{"formula": "(111)-oriented Si slab terminated with one H per top atom and then given 2.6 F-for-H substitutions per nm²", "case": "recoil ejection of SiF from the surface, single trajectory, recoil energy 7.678 eV, whole SiF group kicked along the outward surface normal, 3 Si–Si bonds to the surface, group's Si atom 1.62 Å below the topmost atom, 1.15 nm² cell, 0 K", "xc": "r²SCAN molecular dynamics", "potential energy change at 10.3 fs [eV]": 1.11, "potential energy change at 20.8 fs [eV]": 3.09, "potential energy change at 34.3 fs [eV]": 4.86, "potential energy change at 52.3 fs [eV]": 5.61, "potential energy change at 74.8 fs [eV]": 6.40, "potential energy change at 107.8 fs [eV]": 6.96}